* LaMg2Cu in Cmcm: r2SCAN meta-GGA width of the hyperbolic region 0.00 eV, average interband contribution to Im(ε) in the 800–2500 nm range 40
* Sc1 Zr5 in Amm2: r2SCAN meta-GGA width of the hyperbolic region 0.00 eV, average interband contribution to Im(ε) in the 800–2500 nm range 46
* Ag1 Ni2 Sc6 in Immm: r2SCAN meta-GGA width of the hyperbolic region 0.00 eV, average interband contribution to Im(ε) in the 800–2500 nm range 40
* Ag2 S1 Te1 in C2: r2SCAN meta-GGA width of the hyperbolic region 0.42 eV, average interband contribution to Im(ε) in the 800–2500 nm range 17
* Ho2 In8 Rh1 in P4/mmm: r2SCAN meta-GGA width of the hyperbolic region 0.00 eV, average interband contribution to Im(ε) in the 800–2500 nm range 39
* As1 Cu1 Pd1 in I4mm: r2SCAN meta-GGA width of the hyperbolic region 0.00 eV, average interband contribution to Im(ε) in the 800–2500 nm range 21
* Ca1 Pd2 Zn9 in I4_1/amd: r2SCAN meta-GGA width of the hyperbolic region 0.00 eV, average interband contribution to Im(ε) in the 800–2500 nm range 58
* Y2Rh3CuGa4 in P-4m2: r2SCAN meta-GGA width of the hyperbolic region 0.00 eV, average interband contribution to Im(ε) in the 800–2500 nm range 42
* Ca4InGe in C2/c: r2SCAN meta-GGA width of the hyperbolic region 0.10 eV, average interband contribution to Im(ε) in the 800–2500 nm range 30
* Pd3 Sb2 Sn1 in P2_1/m: r2SCAN meta-GGA width of the hyperbolic region 0.00 eV, average interband contribution to Im(ε) in the 800–2500 nm range 42
* Ge1 Ir3 Sc2 in R-3m: r2SCAN meta-GGA width of the hyperbolic region 0.00 eV, average interband contribution to Im(ε) in the 800–2500 nm range 47
* Ba2 Ga3 In1 Zn4 in P-4m2: r2SCAN meta-GGA width of the hyperbolic region 0.00 eV, average interband contribution to Im(ε) in the 800–2500 nm range 23
* Ag4 Ca5 Ge1 in P4/mmm: r2SCAN meta-GGA width of the hyperbolic region 0.00 eV, average interband contribution to Im(ε) in the 800–2500 nm range 20
* LaSc2In3 in P4/mmm: r2SCAN meta-GGA width of the hyperbolic region 0.00 eV, average interband contribution to Im(ε) in the 800–2500 nm range 43
* Cu4 Zn4 Zr3 in C2/m: r2SCAN meta-GGA width of the hyperbolic region 0.00 eV, average interband contribution to Im(ε) in the 800–2500 nm range 39
* Au1 Sn1 Sr1 Zn2 in Imm2: r2SCAN meta-GGA width of the hyperbolic region 0.00 eV, average interband contribution to Im(ε) in the 800–2500 nm range 24
* Mg2 Sn2 Y1 in Cmcm: r2SCAN meta-GGA width of the hyperbolic region 0.00 eV, average interband contribution to Im(ε) in the 800–2500 nm range 41
* Ag12 La1 in I4/mmm: r2SCAN meta-GGA width of the hyperbolic region 0.00 eV, average interband contribution to Im(ε) in the 800–2500 nm range 61
* Mo5 Ti4 in C2/m: r2SCAN meta-GGA width of the hyperbolic region 0.00 eV, average interband contribution to Im(ε) in the 800–2500 nm range 54
* Mo8 V1 in I4/mmm: r2SCAN meta-GGA width of the hyperbolic region 0.00 eV, average interband contribution to Im(ε) in the 800–2500 nm range 25
* Ge1 Ru2 Y3 in P4/mmm: r2SCAN meta-GGA width of the hyperbolic region 0.00 eV, average interband contribution to Im(ε) in the 800–2500 nm range 32
* Mg1 Rh1 Zn2 in P4/mmm: r2SCAN meta-GGA width of the hyperbolic region 0.00 eV, average interband contribution to Im(ε) in the 800–2500 nm range 22
* Pd2 Rh1 Sc4 Zn1 in R-3m: r2SCAN meta-GGA width of the hyperbolic region 0.00 eV, average interband contribution to Im(ε) in the 800–2500 nm range 28
* Ag4 Ca3 Zn2 in C2/m: r2SCAN meta-GGA width of the hyperbolic region 0.00 eV, average interband contribution to Im(ε) in the 800–2500 nm range 33